* InZnScLu (I4/mmm), +1.5% biaxial strain in the (110) plane: PET-MAD-S 1.6 (machine-learned potential) volume 21.9 Å³ per atom
* GaInV<sub>4</sub>C<sub>2</sub> (P-6m2): DFT (r2SCAN) calculated band gap 0.00 eV